DFT results

At the GGA-PBEsol level, orthorhombic Nb2MoO8 in Cmm2, no. 35 (at 5 GPa) shows an average electron effective mass of 1.16 mₑ.

According to r2SCAN-L, monoclinic Y6ScGaN8 in P2/m, no. 10 has an average electron effective mass of 0.25 mₑ.

At the GGA-PBEsol level, Sc2AlGaN4 in Pm (at 10 GPa) shows an average electron effective mass of 0.61 mₑ.

At the HSE level, orthorhombic SrCaSiO4 in Cmcm, no. 63 shows an average electron effective mass of 0.57 mₑ.

At the r²SCAN level, NaAlSiSe4 in I-4 (on the lattice of NaAlSiS4) (remark: doubtful) shows an average electron effective mass of 0.46 mₑ.

According to sX-LDA, triclinic C16H30Si2 in P-1, no. 2 (at 1 GPa) (remark: doubtful) has an average electron effective mass of 3.60 mₑ.

According to vdW-DF-C09, PbCd4Te5 in R3m has an average electron effective mass of 0.15 mₑ.

According to r²SCAN, rhombohedral SrZnSi2O6 in R-3, no. 148 (on the lattice of SrZnC2O6) has an average electron effective mass of 0.44 mₑ.

At the HSE06+D3 level, C3H5ClN2S in P21/c (remark: doubtful) shows an average electron effective mass of 4.54 mₑ.

According to GFN1-xTB (tight binding), trigonal GeSi5 in P-3m1, no. 164 (+2% uniaxial strain along [0001]) has an average electron effective mass of 0.35 mₑ.

At the GGA-PBEsol level, triclinic Mg2CuAs2O8 in P-1, no. 2 (remark: doubtful: the result may have an error that comes from the set-up or the analysis) shows an average electron effective mass of 6.11 mₑ.

As measured, SiC (R3m) has an electron mass of 1 m_e (15R). At the BLYP level, 15R-SiC shows an average electron effective mass of 0.37 mₑ.